DFT results

excess Ag atom in non-crystalline Zn2SiO4, net charge +2, Fermi energy at midgap, cell average over ground-state sites / r2SCAN+rVV10 on r2SCAN geometries (remark: not checked against measurements; a learned potential made the glass) / solution energy (against bulk Ag) 1.79 eV / solution energy (against a free Ag atom) -1.38 eV
vanadium nitride (P-6m2, hexagonal), Zr_V, chemical-potential range limited by precipitation of the pure elements or by vacancies forming spontaneously, without other compounds as competing phases / optB86b-vdW on r2SCAN geometries (remark: not checked against measurements) / solution energy (V-rich, Zr from bulk Zr) 1.21 eV / solution energy (N-rich, Zr from bulk Zr) -1.52 eV
an extra Ru atom in amorphous TiSi2O6, charge 0, mean over cells' lowest sites / r2SCAN (remark: not checked against measurements; a learned potential made the glass) / solution energy (against bulk Ru) 3.33 eV / solution energy (against a free Ru atom) -2.95 eV
tantalum hemicarbide (P-3m1, trigonal), Pt_i / PBEsol on r2SCAN geometries (remark: not checked against measurements) / solution energy (against bulk Pt) 4.98 eV
amorphous phase of La2Si2O7, one He atom, guest in the most stable position of one cell, its centre 2.43 Å from the nearest atom of the empty glass, nearest guest–host pair He–O at 2.54 Å / rev-vdW-DF2 on r2SCAN+rVV10 geometries (remark: not checked against measurements; a learned potential made the glass) / solution energy (from the free gas, negative if bound) 0.16 eV
Y atom dissolved interstitially in amorphous SiBCN with 8% H content, net charge +3, Fermi energy at midgap, cell average over ground-state sites / DD-PBE0 on r2SCAN geometries (remark: not checked against measurements; the glass is a bond-switching model; the guest binds to a flaw of the glass in some cells; the glass settled further in some cells) / solution energy (against a free Y atom) -5.81 eV
OsAl (Pm-3m), Pd on Al's site, rich limits set by the pure elements or spontaneous vacancies, ignoring other compounds / r2SCAN (remark: not checked against measurements) / solution energy (Os-rich, Pd from bulk Pd) 1.38 eV / solution energy (Al-rich, Pd from bulk Pd) 2.27 eV
Si52N56H16 model of Si-rich a-SiN:H with 13% hydrogen content, one H2 molecule, lowest-energy site in one cell, centered 2.24 Å from the nearest atom of the pristine glass, shortest H–H contact 2.16 Å / PBE0-D3(BJ) on r2SCAN+rVV10 geometries (remark: not checked against measurements; the glass is a bond-switching model) / solution energy (from the free gas, negative if bound) -0.16 eV
tungsten mononitride (Pm-3m, cubic), carbon trapped by the nitrogen vacancy, vacancy creation plus C insertion beside 4 W, CH4 dissociating to supply C and give off H2, removed N at the pure element's chemical potential / r2SCAN+rVV10 on rescaled r2SCAN geometries (remark: not checked against measurements) / solution energy (without zero-point energy) 3.51 eV / solution energy (with zero-point energy from r2SCAN) 2.97 eV
PtAl2 (Fm-3m), I trapped at a vacancy of Al, I next to 4 Pt and 6 Al, including the vacancy's formation, I taken from HI with release of H2, removed Al referred to the pure element / r2SCAN (remark: not checked against measurements) / solution energy (without zero-point energy) 3.19 eV / solution energy (with zero-point energy) 3.21 eV
Nb2N (P-31m), Zn on N's site, the lowest of the inequivalent sites, rich limits set by the pure elements or spontaneous vacancies, ignoring other compounds / r2SCAN (remark: not checked against measurements) / solution energy (Nb-rich, Zn from bulk Zn) 3.15 eV / solution energy (N-rich, Zn from bulk Zn) 6.30 eV
MoSi2 (I4/mmm), Ir on Mo's site, rich limits set by the pure elements or spontaneous vacancies, ignoring other compounds / r2SCAN (remark: not checked against measurements; may not be converged with the cell's size) / solution energy (Mo-rich, Ir from bulk Ir) 1.27 eV / solution energy (Si-rich, Ir from bulk Ir) -0.14 eV
niobium disilicide (P6_222, hexagonal), carbon trapped by the silicon vacancy, 3 Si in the C coordination shell, counting Si vacancy formation relative to pure Si, C supplied by CH4 with loss of H2 / RPBE on rescaled r2SCAN geometries (remark: not checked against measurements) / solution energy (without zero-point energy) 4.84 eV / solution energy (with zero-point energy from r2SCAN) 4.28 eV
rhodium aluminide (Pm-3m, cubic), W_Rh / optB86b-vdW on r2SCAN geometries (remark: not checked against measurements) / solution energy (against bulk W and bulk Rh) 2.92 eV
zirconium diboride (P6/mmm, hexagonal), Cl_i, energetically preferred site, Cl with 2 neighboring B, referenced to Cl2 gas / PBEsol on rescaled r2SCAN geometries (remark: not checked against measurements) / solution energy (without zero-point energy) 10.75 eV / solution energy (with zero-point energy from r2SCAN) 10.82 eV
interstitial Ca impurity in a-Si:H with hydrogen concentration of 10 at.%, charge state q = 0, lowest-energy site per supercell, averaged over supercells / PBEsol on r2SCAN geometries (remark: not checked against measurements; a learned potential made the glass; the glass settled further in some cells) / solution energy (against bulk Ca) -1.65 eV / solution energy (against a free Ca atom) -3.76 eV